Computed values

MnSr₆N₅ [No. 193]
functional: r2SCAN meta-GGA
K0: 68 GPa

AlMg₂Sr [No. 63]
functional: r2SCAN meta-GGA
abs(CQ) for Mg: 2.74 MHz
highest zero-field quadrupole resonance frequency of the Mg nuclei: 0.808 MHz
main component Vzz of the EFG tensor at Al: 0.84 ×10²¹ V/m²
(Vxx − Vyy)/Vzz at the Al site: 0.52
abs(CQ) for Al: 2.97 MHz
highest zero-field quadrupole resonance frequency of the Al nuclei: 0.849 MHz

Ga₂Pt₈As [No. 123]
functional: r2SCAN meta-GGA
ρλ figure of merit along the worst transport axis: 24.1 ×10⁻¹⁶ Ω m²

CdGaAlS4 [I-4]
functional: r2SCAN meta-GGA
electron mass m* in the basal (ab) plane: 0.24 m_0
electron effective mass along the c axis: 0.34 m_0

Rb₃SeF₇ [No. 127]
functional: r2SCAN meta-GGA
shear elastic modulus: 12.1 GPa
Young modulus: 31.7 GPa
Poisson's ratio (μ): 0.31
ρ: 3.89 g/cm³
bulk modulus: 27.7 GPa
universal anisotropy index (5G_V/GR + KV/KR − 6): 2.7

YAu4Si2 [Cmmm]
functional: r2SCAN meta-GGA
mean atoms-in-molecules (AIM) charge on Y: 1.84 e
mean atoms-in-molecules (AIM) charge on Au: -0.69 e
mean atoms-in-molecules (AIM) charge on Si: 0.46 e

Zr5Al3S [P63/mcm]
functional: r2SCAN meta-GGA
abs(CQ) for S: 5.10 MHz
highest zero-field quadrupole resonance frequency of the S nuclei: 2.55 MHz

Pt₃Rh₅ [No. 123]
functional: r2SCAN meta-GGA
DOS at EF: 1.43 per eV per atom

Zn₃PtLa₂ [No. 25]
functional: r2SCAN meta-GGA
Re(ε) at 633 nm: -9.7
Im(ε) at 633 nm: 11

La3ZnGe3 [Imm2]
functional: r2SCAN meta-GGA
ρλ figure of merit along the worst transport axis: 296 ×10⁻¹⁶ Ω m²

Ti₁₉Se₂₀ [No. 1]
functional: r2SCAN meta-GGA
volume per atom: 18 Å^3/atom

PtCsAtO₆ [No. 149]
functional: r2SCAN meta-GGA
r2SCAN band gap without spin-orbit coupling: 1.17 eV

Ba2CrSbO6 [Fm-3m]
functional: r2SCAN+U
shear elastic modulus: 111 GPa
Young modulus: 271 GPa
Poisson's ratio (μ): 0.22
ρ: 6.89 g/cm³
bulk modulus: 162 GPa
universal anisotropy index (5G_V/GR + KV/KR − 6): 0.02

Rb2Au3Sn2 [P21/c]
functional: r2SCAN meta-GGA
mean Rb Bader volume: 31.7 Å3
mean Au Bader volume: 39.0 Å3
mean Sn Bader volume: 28.0 Å3

IrI₄ [No. 12]
functional: r2SCAN+rVV10 shifted to the HSE06 gap
theoretical absorption onset relative to the band gap: 0.22 eV
threshold energy for direct absorption of 10 per micrometer: 2.61 eV
optical absorption coefficient for vertical transitions at a wavelength of 589 nm: 0.00 per μm
photovoltaic efficiency limit of a 0.5 μm film from direct optical transitions: 13.1 %

Na₂SbB₃O₈ [No. 14]
functional: r2SCAN meta-GGA
conduction-band density-of-states effective mass: 0.67 m_0
CB effective density of states at 300 K: 1.4e+19 per cm³
energy separation to the next conduction band: 0.48 eV
hole effective mass mp*: 19 m_0
mh* (DOS): 17 m_0
effective density of states at the valence band edge at 300 K: 1.7e+21 per cm³

CaSrNF [No. 160]
functional: r2SCAN meta-GGA
NN Ca–N separation: 2.41 Å
NN Sr–N separation: 2.51 Å
NN Ca–F separation: 2.63 Å

AuBiSe [No. 156]
functional: HSE06 hybrid DFT
theoretical energy gap including spin-orbit interaction: 0.00 eV

ZnRhNiBa [No. 160]
functional: r2SCAN meta-GGA
mean Ba Bader volume: 29.4 Å3
mean Ni Bader volume: 17.4 Å3
mean Rh Bader volume: 23.7 Å3
mean Zn Bader volume: 17.9 Å3

GaIr₄Y₂Si₃ [No. 115]
functional: r2SCAN meta-GGA
ΔEf: -1.1 eV atom⁻¹

CuPtYSi₂ [No. 129]
functional: r2SCAN meta-GGA
ρλ figure of merit along the worst transport axis: 21.5 ×10⁻¹⁶ Ω m²

FrVS₂O₈ [No. 147]
functional: r2SCAN+U
mean Fr Bader volume: 40.9 Å3
mean V Bader volume: 8.0 Å3
mean S Bader volume: 3.5 Å3
mean O Bader volume: 15.7 Å3

CaLa3Y3Se8 [R-3m]
functional: r2SCAN+rVV10
mean Ca Bader volume: 13.4 Å3
mean La Bader volume: 23.1 Å3
mean Y Bader volume: 15.8 Å3
mean Se Bader volume: 34.7 Å3

SnLa₆As₄ [No. 63]
functional: r2SCAN+rVV10
net magnetization: 0.1 μB per atom

U₂Cs₂O₇ [No. 12]
functional: r2SCAN + SOC
SOC-induced valence-band spin splitting: 0.00 meV
valence-band spin-splitting coefficient α: 0.00 eV Å
energy separation of the spin-split conduction bands: 0.00 meV
CB spin-splitting coefficient α: 0.00 eV Å

Fe₂SrAs₂ [No. 139]
functional: r2SCAN meta-GGA
CIE 1976 lightness: 73
CIE 1976 a* coordinate: 0.00
colour coordinate b*: 2
chroma C*: 2

Rh₂TiHf [No. 63]
functional: r2SCAN meta-GGA
total DOS at the Fermi energy calculated with SOC: 0.75 per eV per atom
binding energy per atom relative to free atoms (SOC included): 6.12 eV atom⁻¹

Ni₃ZrSi₂ [No. 12]
functional: r2SCAN meta-GGA
K0: 192 GPa

HfTl₂F₆ [No. 164]
functional: r2SCAN + SOC
SOC-induced valence-band spin splitting: 0.00 meV
valence-band spin-splitting coefficient α: 0.00 eV Å
energy separation of the spin-split conduction bands: 0.00 meV
CB spin-splitting coefficient α: 0.00 eV Å

GaSc₄N₃ [No. 194]
functional: r2SCAN meta-GGA
ΔEf: -1.8 eV atom⁻¹

ZnNb [No. 123]
functional: r2SCAN meta-GGA
ε2^inter(0.5 eV): 33
ε2^inter(0.75 eV): 25
ε2^inter(1 eV): 23
ε2^inter(1.25 eV): 21
ε2^inter(1.5 eV): 19
ε2^inter(2 eV): 18

MgSc₅Sb₆ [No. 12]
functional: r2SCAN+rVV10
wavelength of the dip in reflectivity: 600 nm
reflectivity at the bottom of the spectral dip: 42 %